Computed values

amorphous InGaZnO4, O atom (bonded to 1 In, 1 Ga and 2 Zn; 3.23 Å from the defect) at interstitial H (charge -1; as a hydroxyl; nearest metals Zn at 2.3 Å, In at 2.4 Å, Zn at 2.4 Å, Zn at 2.5 Å and Zn at 2.8 Å) by HSE06 on r2SCAN geometries (remark: such values missed their lab check; a learned potential made the glass; it may ionize in a larger cell; metals trap two of the electrons, and in HSE06 such forms are almost never as stable as charge +1; includes a lasting rearrangement of the glass) -> ¹⁷O NMR quadrupolar coupling parameter C_Q 2.83 MHz
amorphous mixed oxide of indium, gallium and zinc in the atomic proportions 2:1:2, O atom (bonded to 2 In and 2 Zn; 3.35 Å from the defect) at interstitial H (charge +1; as a hydroxyl; nearest metals Ga at 2.3 Å, Zn at 2.4 Å, Ga at 2.5 Å, Ga at 2.9 Å and In at 3.3 Å) by HSE06 on r2SCAN geometries (remark: such values missed their lab check; a learned potential made the glass; includes a lasting rearrangement of the glass) -> ¹⁷O NMR quadrupolar coupling parameter C_Q -2.67 MHz
amorphous In-Ga-Zn oxide (In:Ga:Zn = 1:3:2), O atom (bonded to 2 Ga and 2 Zn; 3.59 Å from the defect) at an O vacancy (charge 0; the missing O was bonded to 2 In and 1 Ga; nearest metals In at 1.6 Å, Ga at 1.9 Å, In at 2.0 Å, Ga at 3.2 Å and Ga at 3.2 Å) by HSE06 on r2SCAN geometries (remark: such values missed their lab check; a learned potential made the glass) -> ¹⁷O NMR quadrupolar coupling parameter C_Q -2.33 MHz
amorphous mixed oxide of indium, gallium and zinc in the atomic proportions 3:1:2, O atom (bonded to 2 In and 1 Ga; 2.97 Å from the defect) at an O vacancy holding one H (charge +1; as H on metal; the missing O was bonded to 2 In and 1 Ga; nearest metals In at 2.0 Å, In at 2.4 Å, Ga at 2.4 Å, Ga at 3.2 Å and Zn at 3.5 Å) by HSE06 on r2SCAN geometries (remark: such values missed their lab check; a learned potential made the glass) -> ¹⁷O NMR quadrupolar coupling parameter C_Q 6.49 MHz
amorphous mixed oxide of indium, gallium and zinc in the atomic proportions 1:1:2, O atom (bonded to 1 In, 1 Ga and 1 Zn at 1.83 to 2.14 Å), pristine, quenched model 5 by r²SCAN (remark: such values missed their lab check; a learned potential made the glass) -> ¹⁷O NMR quadrupolar coupling parameter C_Q 5.44 MHz, asymmetry parameter of the nuclear quadrupole interaction 0.63
amorphous In-Ga oxide (In:Ga = 1:1), O atom (bonded to 2 In and 1 Ga; 3.37 Å from the defect) at interstitial H (charge +1; as a hydroxyl; nearest metals Ga at 2.3 Å, Ga at 2.3 Å, Ga at 2.5 Å, Ga at 2.9 Å and In at 3.2 Å) by r²SCAN (remark: such values missed their lab check; a learned potential made the glass; the sign means little, as η is near 1) -> ¹⁷O NMR quadrupolar coupling parameter C_Q 4.94 MHz, asymmetry parameter of the nuclear quadrupole interaction 0.93
amorphous indium gallium oxide with an atomic In:Ga ratio of 1:5, O atom (bonded to 1 In and 2 Ga at 1.85 to 2.13 Å) (the 2nd highest in coupling of 3 such), pristine, quenched model 2 by r2SCAN with semicore states (remark: such values missed their lab check; a learned potential made the glass) -> ¹⁷O NMR quadrupolar coupling parameter C_Q 5.76 MHz
amorphous mixed oxide of indium, gallium and zinc in the atomic proportions 4:2:3, O atom (neighbours Zn at 1.92 Å (which has 3 O), Ga at 2.10 Å (5 O), In at 2.10 Å (5 O), In at 2.58 Å (6 O); 3.3 Å from the defect) at an O vacancy (charge 0; the missing O was bonded to 1 In, 1 Ga and 1 Zn; nearest metals Ga at 1.5 Å, In at 1.7 Å, Zn at 2.3 Å, In at 3.2 Å and Zn at 3.4 Å) by LAK on r2SCAN geometries (remark: such values missed their lab check; a learned potential made the glass) -> ¹⁷O NMR quadrupolar coupling parameter C_Q 1.54 MHz, asymmetry parameter of the nuclear quadrupole interaction 0.30
amorphous indium gallium oxide with an atomic In:Ga ratio of 2:1, O atom (bonded to 1 In and 2 Ga at 1.87 to 2.24 Å), pristine, quenched model 1 by HSE06 on r2SCAN geometries (remark: such values missed their lab check; a learned potential made the glass) -> ¹⁷O NMR quadrupolar coupling parameter C_Q 2.66 MHz
amorphous mixed oxide of indium, gallium and zinc in the atomic proportions 1:2:1, O atom (bonded to 1 In and 2 Ga; to 1 In, 1 Ga and 1 Zn without the defect; 1.62 Å from the defect) at an O vacancy (charge +2; the missing O was bonded to 1 In and 2 Ga; nearest metals In at 1.8 Å, Ga at 2.1 Å, Ga at 2.9 Å, Zn at 3.2 Å and Ga at 3.3 Å) by LAK on r2SCAN geometries (remark: such values missed their lab check; a learned potential made the glass) -> ¹⁷O NMR quadrupolar coupling parameter C_Q 6.20 MHz
amorphous form of Ga<sub>2</sub>O<sub>3</sub>, O atom (bonded to 3 Ga; 3.53 Å from the defect) at interstitial H (charge -1; as a hydroxyl; nearest metals Ga at 2.0 Å, Ga at 2.5 Å, Ga at 2.5 Å, Ga at 3.1 Å and Ga at 3.7 Å) by HSE06 on r2SCAN geometries (remark: such values missed their lab check; a learned potential made the glass; metals trap two of the electrons, and in HSE06 such forms are almost never as stable as charge +1) -> ¹⁷O NMR quadrupolar coupling parameter C_Q 4.64 MHz
amorphous gallium zinc oxide with an atomic Ga:Zn ratio of 1:1, O atom (of a hydroxyl; neighbours Ga at 1.85 Å (which has 4 O), Zn at 2.03 Å (4 O), Zn at 2.47 Å (3 O); H at 0.977 Å; 0.98 Å from the defect) at interstitial H (charge -1; as a hydroxyl; nearest metals Ga at 2.5 Å, Ga at 2.5 Å, Zn at 2.5 Å, Zn at 2.6 Å and Zn at 2.8 Å) by LAK on r2SCAN geometries (remark: such values missed their lab check; a learned potential made the glass; metals trap two of the electrons, and in HSE06 such forms are almost never as stable as charge +1) -> ¹⁷O NMR quadrupolar coupling parameter C_Q -6.97 MHz, asymmetry parameter of the nuclear quadrupole interaction 0.74